Q: What does r2SCAN give for SrCuTeF in P4/nmm, tetragonal?
A: The atomic volume is 20.7 Å^3/atom.

Task: estimate the HSE06 result for the (012) face of Cs₂In₂(Te₄O₁₀)(TeO₃)₂ in P1̄, triclinic (terminated by O over a half-occupied layer of Te, O, O and O, from the bulk band edges).
Answer: ionisation energy 6.83 eV

Q: What does r²SCAN with HSE06 band edges give for Mn on Y's site in YAl3N4 in Cm (remark: Its formation energy is below zero at every Fermi level, so either the crystal takes up this defect in bulk, or a competing phase that would limit it isn't listed)?
A: The transition level ε(2+/1+) measured from the VBM is 1.09 eV, the transition level ε(2+/1+) measured down from the CBM is 2.61 eV, the transition level ε(1+/0) measured from the VBM is 1.78 eV, the transition level ε(1+/0) measured down from the CBM is 1.93 eV, the transition level ε(0/1-) measured from the VBM is 2.44 eV and the transition level ε(0/1-) measured down from the CBM is 1.27 eV.

Task: estimate the r2SCAN result for the (101̄0) face of Y₈CoIn₃ in P6₃mc, hexagonal (terminated by 2 Y over Y).
Answer: work function φ 2.97 eV

Q: What does HSE06 give for the (100) surface of AlMo4S8 in F-43m (ending in 4 S over 2 Mo, from the bulk band edges)?
A: The ionisation energy is 5.69 eV.

Task: estimate the r2SCAN result for a self-trapped electron in MgTe2O5 in Pbcn.
Answer: polaron binding energy 0.65 eV, energy level below the conduction band minimum 2.32 eV and distortion energy E_dist 1.67 eV

Q: What does r²SCAN with HSE06 band edges give for carbon on the silicon site in Ho₂Si₄CN₆ in P2₁/c, monoclinic (4e site at (0.5, 0.52, 0.25), most favorable growth conditions for the defect)?
A: The E_form (EF at midgap) is 3.71 eV.

Task: estimate the r²SCAN with HSE06 band edges result for antimony on the germanium site in ordered Ge₀.₇₅Si₀.₂₅O₂ in P3₂21, trigonal (on the 3a site at (0.27, 0, 2/3)).
Answer: transition level ε(1+/0) measured from the VBM 3.72 eV, transition level ε(1+/0) measured down from the CBM 2.13 eV, transition level ε(0/1-) measured from the VBM 3.82 eV and transition level ε(0/1-) measured down from the CBM 2.03 eV

Task: estimate the r²SCAN+rVV10 result for the (101̄0) face of baria (BaO) in P6₃/mmc, hexagonal (terminated by BaO over BaO).
Answer: surface energy σ 0.60 J/m²

Task: estimate the r²SCAN with HSE06 band edges result for S on F's site in rutile MgF2 in P42/mnm (in the growth that favours it most) (remark: further charges may be stable).
Answer: E_form (EF at midgap) 3.15 eV

Q: What does r²SCAN+U give for the (310) face of HfVO₄ in I4₁md, tetragonal (terminated by 2 O over O, O, HfV and 2 O and, on the other side, terminated by O over O and HfV)?
A: The surface energy averaged over both terminations is 0.83 J/m², the energy of filled surface states above the top of the valence band is 0.46 eV and the average isotropic surface stress (positive = tensile) is 0.6 N/m.

Q: What does r²SCAN+rVV10 with HSE06 band edges give for zirconium on the thulium site in Na₃Tm₂InSe₆ in C2/m, monoclinic (at the defect's most favorable μ limit) (remark: further charges may be stable)?
A: The ΔEf(q = +1) with the Fermi energy at the VBM is -1.45 eV.

Task: estimate the r²SCAN+rVV10 with HSE06 band edges result for a selenium self-interstitial in ordered MgTe₀.₅Se₀.₅ in I4̄2d, tetragonal (at the defect's most favorable μ limit) (remark: further charges may be stable).
Answer: ΔEf(q = +2) with the Fermi energy at the VBM 1.57 eV, ΔEf(q = +1) with the Fermi energy at the VBM 1.54 eV, ΔEf(q = 0) with the Fermi energy at the VBM 2.14 eV and ΔEf(q = -2) with the Fermi energy at the VBM 7.27 eV

Q: What does r²SCAN with HSE06 band edges give for C on O's site in CaSi2O5 in P-1 (site 2i at 0.07 0.2 0.39, in the growth that favours it most) (remark: further charges may be stable)?
A: The ΔEf(q = -2) with the Fermi energy at the VBM is 12.00 eV.

Task: estimate the r2SCAN result for the (0001) face of SnNb₃S₆ in P6₃22, hexagonal (terminated by a half-occupied layer of Sn over 3 S).
Answer: work function φ 4.40 eV

Task: estimate the HSE06 result for diffusion of interstitial silicon in yttrium(III) oxide (Y₂O₃) (bixbyite, 4+ charge state) (remark: this method missed its lab check).
Answer: migration energy for three-dimensional diffusion 3.18 eV

Q: What does HSE06 give for a defect pair of fluorine on the oxygen site and strontium on the hafnium site in hafnium dioxide (HfO₂) in Pca2₁, orthorhombic (remark: the host may rearrange around F_O–Sr_Hf(+2); the host may rearrange around Sr_Hf(+1))?
A: The association energy (F_O¹⁺ + Sr_Hf¹⁺ → (F_O-Sr_Hf)²⁺, energy released on pairing) is 0.36 eV.

Task: estimate the r²SCAN with HSE06 band edges result for an aluminum vacancy in ScAl₃C₃ in P6₃/mmc, hexagonal (Wyckoff 4f, x = 1/3, y = 2/3, z = 0.63).
Answer: transition level ε(3+/3-) measured from the VBM 0.21 eV and transition level ε(3+/3-) measured down from the CBM 0.54 eV

Q: What does HSE06 give for the (103) face of ordered GeSe₀.₂₅S₀.₇₅ in Pm, monoclinic (terminated by GeSeS over Ge, from the bulk band edges)?
A: The EA is 3.96 eV.

Q: What does r²SCAN+U give for the (100) surface of Ti3O5 in P2/c (ending in O over Ti and O, from the bulk band edges)?
A: The EA is 3.26 eV.

Q: What does r2SCAN give for vacancy-assisted diffusion of substitutional aluminum on silicon sites in elemental silicon (Si) (neutral charge state, unpaired electrons: 1)?
A: The migration barrier in all three dimensions is 1.59 eV.

Task: estimate the r2SCAN result for the (001) face of Sr₂Mg₃Cu₂ in C2/m, monoclinic (terminated by a half-occupied layer of Mg over Cu).
Answer: surface energy σ 0.71 J/m²

Task: estimate the HSE06 result for a defect pair of tin on the gallium site and a gallium vacancy in β-gallia (remark: Sn_Ga–v_Ga(+2) can rearrange into a lower defect; the host may rearrange around Sn_Ga–v_Ga(+2); Sn_Ga–v_Ga can rearrange into a lower defect; shallow levels aren't counted).
Answer: upper limit of the stable charge-state range 2 e

Task: estimate the r2SCAN result for the (111) face of MgCu2-type ScNi₂ (terminated by Sc over Ni and, on the other side, terminated by 3 Ni over Sc).
Answer: surface energy averaged over both terminations 2.13 J/m² and average isotropic surface stress (positive = tensile) 1.5 N/m